crystal & symmetry & case & theory & calculated band-gap energy [eV] \\
\hline
(100) TeSe$_5$ surface & C2, #5 & 10.5 Å thick film & HSE06@PBE & 1.3 \\
Pd$_2$Se$_3$ & Cmcm, #63 & - & HSEsol & 1.0 \\